Calculated properties

Q: What does optB88-vdW on rev-vdW-DF2 geometries give for an ordered monolayer of the carboxylic acid C11H5F17O2 (R-COOH → RCOO* + ½ H2, R = 1H,1H,2H,2H-perfluorodecyl) on bare WC(0001), ending in W (3.42 × 10¹⁴ molecules/cm², 1 per cell) (remark: this kind of calculation missed its lab check; such changes were mostly too negative; noisy by about 0.05 eV; a carboxylate has bent over, and binds through its carbon too)?
A: The change in work function on coating is 0.44 eV.

Q: What does optB88-vdW on rev-vdW-DF2 geometries give for an ordered monolayer of the carboxylic acid C9H18O2 (R-COOH → RCOO* + ½ H2, R = octyl) on unmodified platinum (111) (3.75 × 10¹⁴ molecules/cm², 1 per cell) (remark: this kind of calculation missed its lab check; such changes were mostly too negative; noisy by about 0.05 eV)?
A: The change in work function on coating is -1.78 eV.

Task: estimate the r²SCAN+rVV10 on rev-vdW-DF2 geometries result for an ordered monolayer of the thiol C11H24OS (R-SH → RS* + H*, R = 11-hydroxyundecyl, H* on a surface anion) on bare rutile TiO2(110) (3.49 molecules per nm², 2 per cell) (remark: this kind of calculation missed its lab check; sensitive to the slab's thickness; such changes were mostly too negative; protons moved, so the layer isn't quite the equation's product).
Answer: change in work function on coating (the step in the vacuum level, with no band bending) -1.34 eV

Q: What does BEEF-vdW on rev-vdW-DF2 geometries give for an ordered monolayer of the thiol C11H24OS (R-SH → RS* + H*, R = 11-hydroxyundecyl, H* on a surface anion) on bare wurtzite ZnO(10-10) (2.98 molecules per nm², 1 per cell) (remark: this kind of calculation missed its lab check; such changes were mostly too negative)?
A: The change in work function on coating (the step in the vacuum level, with no band bending) is -1.64 eV.

Task: estimate the r²SCAN+rVV10 on rev-vdW-DF2 geometries result for an ordered monolayer of the carboxylic acid C11H5F17O2 (R-COOH → RCOO* + ½ H2, R = 1H,1H,2H,2H-perfluorodecyl) on unmodified nickel (111) (3.21 × 10¹⁴ molecules/cm², 1 per cell) (remark: this kind of calculation missed its lab check; such changes were mostly too negative).
Answer: change in work function on coating 0.63 eV

Q: What does optB88-vdW on rev-vdW-DF2 geometries give for an ordered monolayer of the carboxylic acid C12H22O2 (R-COOH → RCOO* + H*, R = undec-10-enyl, H* on a surface anion) on bare AlN(10-10) (2.59 molecules per nm², 2 per cell) (remark: this kind of calculation missed its lab check; such changes were mostly too negative)?
A: The change in work function on coating (the step in the vacuum level, with no band bending) is -1.19 eV.

Task: estimate the rev-vdW-DF2 result for an ordered monolayer of the carboxylic acid C9H18O2 (R-COOH → RCOO* + ½ H2, R = octyl) on bare CoSi2(111), ending in a Si-Co-Si trilayer (3.28 × 10¹⁴ molecules/cm², 2 per cell) (remark: this kind of calculation missed its lab check; such changes were mostly too negative).
Answer: change in work function on coating -2.19 eV

Task: estimate the optB88-vdW on rev-vdW-DF2 geometries result for an ordered monolayer of the phosphonic acid C12H27O3P (R-PO(OH)2 → RPO3H* + ½ H2, R = dodecyl) on unmodified aluminum (111) (4.15 × 10¹⁴ molecules/cm², 2 per cell) (remark: this kind of calculation missed its lab check; such changes were mostly too negative; noisy by about 0.05 eV; a thicker slab binds a little more weakly).
Answer: change in work function on coating -1.64 eV

Q: What does r²SCAN+rVV10 on rev-vdW-DF2 geometries give for an ordered monolayer of the thiol C18H38S (R-SH → RS* + ½ H2, R = octadecyl) on bare Ru(0001) (4.54 molecules per nm², 2 per cell) (remark: this kind of calculation missed its lab check; such changes were mostly too negative)?
A: The change in work function on coating is -1.94 eV.

Q: What does BEEF-vdW on rev-vdW-DF2 geometries give for an ordered monolayer of the amine C8H19N (R-NH2 → RNH2*, R = octyl) on theta-TaN(0001) terminated by Ta (5.38 × 10¹⁴ molecules/cm², 2 per cell) (remark: this kind of calculation missed its lab check; such changes were mostly too negative)?
A: The change in work function on coating is -3.10 eV.

Q: What does rev-vdW-DF2 give for an ordered monolayer of the phosphonic acid C6H2F5O3P (R-PO(OH)2 → RPO3H* + ½ H2, R = pentafluorophenyl) on unmodified molybdenum (110) (4.09 × 10¹⁴ molecules/cm², 2 per cell) (remark: this kind of calculation missed its lab check; such changes were mostly too negative)?
A: The change in work function on coating is -0.79 eV.

Task: estimate the rev-vdW-DF2 result for an ordered monolayer of the silanetriol C11H26O4Si (O-H* + R-Si(OH)3 → O-Si(OH)2R* + H2O, R = 11-hydroxyundecyl) on 4H-SiC(0001) slab whose top Si atoms each carry one OH (4.88 × 10¹⁴ molecules/cm², 2 per cell) (remark: this kind of calculation missed its lab check; on the hexagonally stacked one of this polytype's two terraces; such changes were mostly too negative; the silanes aren't cross-linked; the uncoated slab has two close forms, which differ in work function).
Answer: change in work function on coating (the step in the vacuum level, with no band bending) 1.69 eV

Task: estimate the rev-vdW-DF2 result for an ordered monolayer of the thiol C12H23F3S (R-SH → RS* + ½ H2, R = 12,12,12-trifluorododecyl) on unmodified silver (111) (4.63 × 10¹⁴ molecules/cm², 1 per cell) (remark: this kind of calculation missed its lab check; without the metal adatoms that real thiolates bind; such changes were mostly too negative).
Answer: change in work function on coating 0.61 eV

Task: estimate the BEEF-vdW on rev-vdW-DF2 geometries result for an ordered monolayer of the amine C8H19N (R-NH2 → RNH2*, R = octyl) on clean RuAl(110) (3.99 × 10¹⁴ molecules/cm², 1 per cell) (remark: this kind of calculation missed its lab check; r2SCAN+rVV10's magnetism here may be an artefact; such changes were mostly too negative).
Answer: change in work function on coating -2.57 eV

Task: estimate the BEEF-vdW on rev-vdW-DF2 geometries result for an ordered monolayer of the carboxylic acid C7HF5O2 (R-COOH → RCOO* + H*, R = pentafluorophenyl, H* on a surface anion) on bare monoclinic HfO2(001) (2.53 molecules per nm², 2 per cell) (remark: this kind of calculation missed its lab check; such changes were mostly too negative; the surface may rebuild to a lower form; includes a rearrangement of the surface).
Answer: change in work function on coating (the step in the vacuum level, with no band bending) -0.79 eV

Task: estimate the BEEF-vdW on rev-vdW-DF2 geometries result for an ordered monolayer of the thiol C12H23F3S (R-SH → RS* + ½ H2, R = 12,12,12-trifluorododecyl) on clean TiN(100) (4.48 × 10¹⁴ molecules/cm², 2 per cell) (remark: this kind of calculation missed its lab check; such changes were mostly too negative).
Answer: change in work function on coating 2.91 eV

Q: What does r²SCAN+rVV10 on rev-vdW-DF2 geometries give for an ordered monolayer of the alcohol C10H5F17O (R-OH → RO* + ½ H2, R = 1H,1H,2H,2H-perfluorodecyl) on unmodified copper (111) (3.64 × 10¹⁴ molecules/cm², 2 per cell) (remark: this kind of calculation missed its lab check; such changes were mostly too negative)?
A: The change in work function on coating is 0.72 eV.

Task: estimate the BEEF-vdW on rev-vdW-DF2 geometries result for an ordered monolayer of the thiol C11H25NS (R-SH → RS* + ½ H2, R = 11-aminoundecyl) on bare Ir(111) (4.49 molecules per nm², 2 per cell) (remark: this kind of calculation missed its lab check; such changes were mostly too negative).
Answer: change in work function on coating -2.18 eV

Q: What does BEEF-vdW on rev-vdW-DF2 geometries give for an ordered monolayer of the amine C8H19N (R-NH2 → RNH2*, R = octyl) on unmodified palladium (111) (3.81 × 10¹⁴ molecules/cm², 1 per cell) (remark: this kind of calculation missed its lab check; r2SCAN+rVV10's magnetism here may be an artefact; such changes were mostly too negative)?
A: The change in work function on coating is -2.64 eV.

Task: estimate the optB88-vdW on rev-vdW-DF2 geometries result for an ordered monolayer of the amine C4H11N (R-NH2 → RNH2*, R = butyl) on clean RuO2(110) (2.55 × 10¹⁴ molecules/cm², 1 per cell) (remark: this kind of calculation missed its lab check; r2SCAN+rVV10's magnetism here may be an artefact; such changes were mostly too negative; noisy by about 0.05 eV; without spin, though the layer may be magnetic).
Answer: change in work function on coating -1.83 eV

Task: estimate the optB88-vdW on rev-vdW-DF2 geometries result for an ordered monolayer of the carboxylic acid C8H8O2 (R-COOH → RCOO* + H*, R = benzyl, H* on a surface anion) on clean Cu2O(111) (4.84 × 10¹⁴ molecules/cm², 3 per cell) (remark: this kind of calculation missed its lab check; such changes were mostly too negative; a non-stoichiometric surface may be more stable; not every molecule is bonded to the surface; protons moved, so the layer isn't quite the equation's product; includes a rearrangement of the surface).
Answer: change in work function on coating (the step in the vacuum level, with no band bending) -1.22 eV

Task: estimate the BEEF-vdW on rev-vdW-DF2 geometries result for an ordered monolayer of the phosphonic acid C11H26NO3P (R-PO(OH)2 → RPO3H* + ½ H2, R = 11-aminoundecyl) on unmodified gold (111) (3.92 × 10¹⁴ molecules/cm², 2 per cell) (remark: this kind of calculation missed its lab check; such changes were mostly too negative; without the herringbone reconstruction).
Answer: change in work function on coating -1.51 eV

Q: What does optB88-vdW on rev-vdW-DF2 geometries give for an ordered monolayer of the phosphonic acid C18H39O3P (R-PO(OH)2 → RPO3H* + H*, R = octadecyl, H* on a surface anion) on bare tetragonal SrTiO3(001), TiO2-ended (4.95 × 10¹⁴ molecules/cm², 3 per cell) (remark: this kind of calculation missed its lab check; such changes were mostly too negative)?
A: The change in work function on coating (the step in the vacuum level, with no band bending) is -0.84 eV.

Q: What does optB88-vdW on rev-vdW-DF2 geometries give for an ordered monolayer of the thiol C4H10S (R-SH → RS* + ½ H2, R = butyl) on uncoated beta-Mo2N(001) (3.69 × 10¹⁴ molecules/cm², 2 per cell) (remark: this kind of calculation missed its lab check; r2SCAN+rVV10's magnetism here may be an artefact; such changes were mostly too negative; noisy by about 0.05 eV)?
A: The change in work function on coating is -1.36 eV.

Q: What does rev-vdW-DF2 give for an ordered monolayer of the carboxylic acid C12H24O2 (R-COOH → RCOO* + ½ H2, R = undecyl) on unmodified tantalum (110) (4.35 × 10¹⁴ molecules/cm², 1 per cell) (remark: this kind of calculation missed its lab check; such changes were mostly too negative; a carboxylate has bent over, and binds through its carbon too)?
A: The change in work function on coating is -1.53 eV.

Task: estimate the r²SCAN+rVV10 on rev-vdW-DF2 geometries result for an ordered monolayer of the phosphonic acid C10H6F17O3P (R-PO(OH)2 → RPO3H* + ½ H2, R = 1H,1H,2H,2H-perfluorodecyl) on unmodified titanium (0001) (2.25 × 10¹⁴ molecules/cm², 1 per cell) (remark: this kind of calculation missed its lab check; r2SCAN+rVV10's magnetism here may be an artefact; such changes were mostly too negative; without spin, though the layer may be magnetic).
Answer: change in work function on coating -1.01 eV

Q: What does rev-vdW-DF2 give for an ordered monolayer of the alkyne C8H6 (Ge-H* + R-C≡CH → Ge-CH=CHR*, R = phenyl) on Ge(111) with every atop Ge site capped by one H atom (3.61 × 10¹⁴ molecules/cm², 2 per cell) (remark: this kind of calculation missed its lab check; such changes were mostly too negative)?
A: The change in work function on coating (the step in the vacuum level, with no band bending) is -0.82 eV.

Task: estimate the rev-vdW-DF2 result for an ordered monolayer of the sulfonic acid C18H38O3S (R-SO3H → RSO3* + H*, R = octadecyl, H* on a surface anion) on clean GaN(10-10) (3.04 × 10¹⁴ molecules/cm², 1 per cell) (remark: this kind of calculation missed its lab check; such changes were mostly too negative).
Answer: change in work function on coating (the step in the vacuum level, with no band bending) -0.44 eV

Q: What does BEEF-vdW on rev-vdW-DF2 geometries give for an ordered monolayer of the phosphonic acid C6H7O3P (R-PO(OH)2 → RPO3H* + H*, R = phenyl, H* on a surface anion) on clean MgO(100) (3.25 × 10¹⁴ molecules/cm², 2 per cell) (remark: this kind of calculation missed its lab check; such changes were mostly too negative)?
A: The change in work function on coating (the step in the vacuum level, with no band bending) is 0.44 eV.

Task: estimate the rev-vdW-DF2 result for an ordered monolayer of the phosphonic acid C12H27O3P (R-PO(OH)2 → RPO3H* + H*, R = dodecyl, H* on a surface anion) on bare β-Ga2O3(010) (4.37 molecules per nm², 3 per cell) (remark: this kind of calculation missed its lab check; such changes were mostly too negative; protons moved, so the layer isn't quite the equation's product).
Answer: change in work function on coating (the step in the vacuum level, with no band bending) -0.93 eV

Task: estimate the rev-vdW-DF2 result for an ordered monolayer of the carboxylic acid C7H5F9O2 (R-COOH → RCOO* + H*, R = 1H,1H,2H,2H-perfluorohexyl, H* on a surface anion) on unpassivated (110) face of rutile-structured SnO2 (1.86 × 10¹⁴ molecules/cm², 2 per cell) (remark: this kind of calculation missed its lab check; sensitive to the slab's thickness; such changes were mostly too negative).
Answer: change in work function on coating (the step in the vacuum level, with no band bending) -1.53 eV

Task: estimate the BEEF-vdW on rev-vdW-DF2 geometries result for an ordered monolayer of the aminosilane C22H49NSi (O-H* + R-SiMe2(NMe2) → O-SiMe2R* + HNMe2, R = octadecyl) on hydroxylated α-Al2O3(1-102) with 4.1 terminal and 4.1 bridging OH per nm² (2.05 × 10¹⁴ molecules/cm², 1 per cell) (remark: this kind of calculation missed its lab check; such changes were mostly too negative).
Answer: change in work function on coating (the step in the vacuum level, with no band bending) 0.08 eV